compound; system; functional; remark; result
freestanding (112)-oriented tetragonal HfO2 (P42/nmc) thin film with a thickness of 7 cation layers; indexed on a 3.6 × 3.6 × 5.2 Å cell, bare; LDA on r2SCAN+rVV10 geometries; not checked against measurements; "surface energy per unit area (mean of both faces) 1.86 J/m²; absolute value of the vacuum-level discontinuity across the film 0.00 eV"
isolated slab with 3 metal-atom layers built from bulk ferroelectric Pca21 Hf0.5Zr0.5O2 in the (100) orientation; polar axis c, Hf and Zr in alternate planes, bare; PBEsol on r2SCAN+rVV10 geometries; "not checked against measurements; it may have no barrier to the lower form; only metastable"; "surface energy per unit area (mean of both faces) 1.88 J/m²; relative energy ΔE referenced to monoclinic P21/c bulk 1051.1 meV per cation; vacuum level of the positively polarized surface relative to the negatively polarized surface -0.09 eV"